Calculated properties

| Formula | System | Functional | Remark | E_seg at the most favorable segregation site, relative to a substitutional site in bulk Ir (negative if bound) [eV] |
|---|---|---|---|---|
| O segregated at the Σ3 (111)[1-10] symmetric tilt grain boundary in fcc Ir | one solute atom per 0.77 nm² | RPBE | the same calculation in r2SCAN missed its lab check | -0.15 |